DFT results

When Ba8HgN4 in R-3m is calculated with r2SCAN+rVV10, the shear modulus G is 7 GPa and the modulus of elasticity in tension is 19 GPa.
When PdCu5Ga2 in Pbam, #55 is calculated with DFT (r2SCAN), the shear modulus G is 46 GPa and the modulus of elasticity in tension is 124 GPa.
When tapiolite FeTa2O6 is calculated with DFT (r2SCAN), the shear modulus G is 88 GPa and the modulus of elasticity in tension is 231 GPa.
When Ca2ScNi7P3 in I-4m2, #119 is calculated with DFT (r2SCAN), the shear modulus G is 59 GPa and the modulus of elasticity in tension is 155 GPa.
We ran r2SCAN+rVV10 on Na8Au3 in R-3m and found that its shear modulus G is 7 GPa and its modulus of elasticity in tension is 20 GPa.
When La3Ga5O12 in Ia-3d, #230 is calculated with DFT (r2SCAN), the shear modulus G is 76 GPa and the modulus of elasticity in tension is 197 GPa.
We ran DFT (r2SCAN) on La4O4TeS2 in Amm2, #38 and found that its shear modulus G is 27 GPa and its modulus of elasticity in tension is 73 GPa.
We ran DFT (r2SCAN) on Ta3Ga2 in P4/mbm, #127 and found that its shear modulus G is 120 GPa and its modulus of elasticity in tension is 301 GPa.
We ran DFT (r2SCAN) on Sc6As3Se2 in C2/m, #12 and found that its shear modulus G is 50 GPa and its modulus of elasticity in tension is 122 GPa.
When Na4ZnP2 in R-3m, #166 is calculated with r2SCAN+rVV10, the shear modulus G is 14 GPa and the modulus of elasticity in tension is 36 GPa.
When TiV2C2 in Immm, #71 is calculated with DFT (r2SCAN), the shear modulus G is 149 GPa and the modulus of elasticity in tension is 363 GPa.
When Ba3Ir in P63/mcm, #193 is calculated with DFT (r2SCAN), the shear modulus G is 5 GPa and the modulus of elasticity in tension is 13 GPa.
When KFe2As2 in I4/mmm, #139 is calculated with DFT (r2SCAN), the shear modulus G is 23 GPa and the modulus of elasticity in tension is 57 GPa.
We ran DFT-PBEsol on GaSiO3 in P-31m, #162 and found that its shear modulus G is 74 GPa and its modulus of elasticity in tension is 190 GPa.
When ZnAlAsS in I212121, #24 is calculated with DFT (r2SCAN), the shear modulus G is 38 GPa and the modulus of elasticity in tension is 97 GPa.
When ReGe2 in C2/m, #12 is calculated with DFT (r2SCAN), the shear modulus G is 104 GPa and the modulus of elasticity in tension is 259 GPa.
We ran r2SCAN+rVV10 on BaZr4Te8 in P-3m1, #164 and found that its shear modulus G is 17 GPa and its modulus of elasticity in tension is 42 GPa.
We ran r2SCAN+U on LaAl3(BO3)4 in R32, #155 and found that its shear modulus G is 86 GPa and its modulus of elasticity in tension is 224 GPa.
When DyCo12B6 in R-3m is calculated with DFT (r2SCAN), the shear modulus G is 117 GPa and the modulus of elasticity in tension is 298 GPa.
We ran r2SCAN+rVV10 on MgAl2SiN4 in I-42m, #121 and found that its shear modulus G is 120 GPa and its modulus of elasticity in tension is 300 GPa.
We ran DFT (r2SCAN) on Ca3AuSn3 in C2/m, #12 and found that its shear modulus G is 30 GPa and its modulus of elasticity in tension is 76 GPa.
When PbSb2O6-type CaSb2O6 in P-31m is calculated with DFT-PBEsol, the shear modulus G is 53 GPa and the modulus of elasticity in tension is 136 GPa.
We ran DFT (r2SCAN) on YPdGa in Pnma, #62 and found that its shear modulus G is 28 GPa and its modulus of elasticity in tension is 76 GPa.
When Ti4V3Mn5 in Amm2, #38 is calculated with DFT (r2SCAN), the shear modulus G is 73 GPa and the modulus of elasticity in tension is 179 GPa.